1. α-cristobalite SiO$_2$(101) with a single-silanol density of 4.9 nm⁻², band of the symmetric C-H stretch of CH3 bonded to Si (3 modes per cell) at the reacting site before the step O-SiMe3* + Sn(NMe2)4 → O-Sn(NMe2)3* + SiMe3(NMe2) (earlier: SiMe3(NMe2) binds at O-H and loses NMe2 as HNMe2), 1.6 nm² cell: r2SCAN+rVV10 (remark: not checked against measurements) out-of-plane IR intensity per cell 2.1 km/mol